DFT results

Q: What does isotropic Eliashberg theory in r2SCAN give for rhombohedral Mg5B6O2 (space group #166) (spin-orbit: if heavy)?
A: The superconducting T_c within the isotropic approximation to Eliashberg theory is 12.0 K.

Task: estimate the isotropic Eliashberg theory in r2SCAN result for rhombohedral AlTi4N5 (space group #166) (spin-orbit: if heavy).
Answer: superconducting T_c within the isotropic approximation to Eliashberg theory 8.9 K

Task: estimate the Eliashberg theory (on r2SCAN's linear response, with PBEsol's spin-orbit correction) result for C49 HfSi2 (space group #63) (spin-orbit: if heavy).
Answer: superconducting T_c within the isotropic approximation to Eliashberg theory 0.0 K, anisotropic Migdal–Eliashberg critical temperature T_c (r²SCAN, SOC-corrected where applicable) 0.0 K, total EPC strength 0.26, ω_log (r2SCAN, with any SOC correction) 23.6 meV, linear specific heat coefficient γ_el (r2SCAN, incl. any SOC correction) 1.96 mJ/(mol K²) and r2SCAN λ⟨ω²⟩ with spin-orbit correction where applied 232 meV²

Task: estimate the isotropic Eliashberg theory in r2SCAN result for orthorhombic Pd4Si (space group #65).
Answer: superconducting T_c within the isotropic approximation to Eliashberg theory 0.0 K